DFT results

DFT-r2SCAN run on BaBiO3 (space group Pm-3m) finished: polarization-dependent reflectance difference (633 nm) = 0 points, color coordinate difference a* − b* = 21
DFT-r2SCAN run on Sc5Ti3N8 (space group R-3m) finished: polarization-dependent reflectance difference (633 nm) = 7 points, color coordinate difference a* − b* = -4.6
DFT-r2SCAN run on N3 Sc2 Ti1 (space group #139) finished: polarization-dependent reflectance difference (633 nm) = 1 points, imaginary part of the interband dielectric function averaged over 800–2500 nm = 0.78, ⟨σ_abs⟩/V over the 700–1350 nm band for a small sphere in H₂O = 24.3 μm² per μm³, ⟨σ_abs⟩/V over the 400–700 nm band for a small sphere in H₂O = 9.2 μm² per μm³
DFT-r2SCAN run on AuGeTe (space group Pmn21) finished: polarization-dependent reflectance difference (633 nm) = 1 points
DFT-r2SCAN run on Ba2TaO4 (space group I4/mmm) finished: polarization-dependent reflectance difference (633 nm) = 13 points, imaginary part of the interband dielectric function averaged over 800–2500 nm = 3.0, ⟨σ_abs⟩/V over the 700–1350 nm band for a small sphere in H₂O = 38.46 μm² per μm³, ⟨σ_abs⟩/V over the 400–700 nm band for a small sphere in H₂O = 5.0 μm² per μm³
DFT-r2SCAN run on Y4S5 (space group I4/m), wavelength: 633, thickness: 10 finished: polarization-dependent reflectance difference (633 nm) = 25 points, ⟨σ_abs⟩/V over the 400–700 nm band for a small sphere in H₂O = 14.2 μm² per μm³, ⟨σ_abs⟩/V over the 700–1350 nm band for a small sphere in H₂O = 27.7 μm² per μm³, imaginary part of the interband dielectric function averaged over 800–2500 nm = 5.3
DFT-r2SCAN run on Ga1 Se4 Ta4 Te4 (space group #216) finished: polarization-dependent reflectance difference (633 nm) = 0 points, imaginary part of the interband dielectric function averaged over 800–2500 nm = 4.24, ⟨σ_abs⟩/V over the 700–1350 nm band for a small sphere in H₂O = 3.2 μm² per μm³, ⟨σ_abs⟩/V over the 400–700 nm band for a small sphere in H₂O = 6.9 μm² per μm³
DFT-r2SCAN run on Nd2 Pr3 Te6 (space group #12) finished: polarization-dependent reflectance difference (633 nm) = 0 points